KH2PO3S [Cm, No. 8] | at 1064 nm, r2SCAN carried to HSE06's gap by Miller's rule | largest d for like polarisations at 1064 nm 2.44 pm/V | powder's d at 1064 nm 1.32 pm/V | phase-matched d²/n³ at 1064 nm 0.387 pm²/V² | phase-matched effective d at 1064 nm in the best direction 1.23 pm/V
Ca2(NO3)(OH)3 [P-62m, No. 189] | at 1064 nm, r2SCAN carried to HSE06's gap by Miller's rule | largest d for like polarisations at 1064 nm 0.80 pm/V | powder's d at 1064 nm 0.55 pm/V | phase-matched d²/n³ at 1064 nm 0.104 pm²/V² | phase-matched effective d at 1064 nm in the best direction 0.69 pm/V
Na2MgSiO4 [Pc] | at 1064 nm, r2SCAN carried to HSE06's gap by Miller's rule | largest d for like polarisations at 1064 nm 0.35 pm/V | powder's d at 1064 nm 0.18 pm/V | phase-matched d²/n³ at 1064 nm 0.00 pm²/V² | phase-matched effective d at 1064 nm in the best direction 0.00 pm/V
La3BiO4Br4 [Pmm2, No. 25] | at 1064 nm, r2SCAN carried to HSE06's gap by Miller's rule | largest d for like polarisations at 1064 nm 2.89 pm/V | powder's d at 1064 nm 2.39 pm/V | phase-matched d²/n³ at 1064 nm 0.428 pm²/V² | phase-matched effective d at 1064 nm in the best direction 2.06 pm/V